First-principles data

formula & functional & remark & result \\
\hline
elementary step CH$_3$C(O)CHC(CH$_2$)O* + * → CH$_2$C(O)CHC(CH$_2$)O* + H* on Ru(10$\bar{1}$1) & harmonic transition-state theory on RPBE//rev-vdW-DF2 & - & log10(k$_f$/s⁻¹) at 200 °C 9.2; log10(k$_f$/s⁻¹) at 300 °C 9.8; log10(k$_f$/s⁻¹) at 400 °C 10.3; common logarithm of the rate constant of the back reaction in s⁻¹ per site, at 300 °C and unit coverages 6.8 \\
AlBr* → Al* + Br* on Mo(110) & harmonic transition-state theory on r2SCAN+rVV10//rev-vdW-DF2 & the same calculation in rev-vdW-DF2 missed its lab check on barriers; an earlier saddle may be higher; the saddle is mainly another motion than the bond's breaking & log10(k$_f$/s⁻¹) at 200 °C 11.1; log10(k$_f$/s⁻¹) at 300 °C 11.3; log10(k$_f$/s⁻¹) at 400 °C 11.4; common logarithm of the rate constant of the back reaction in s⁻¹ per site, at 300 °C and unit coverages 7.0; log10 γ at 300 °C, γ = reaction probability per gas-surface collision 0.0 \\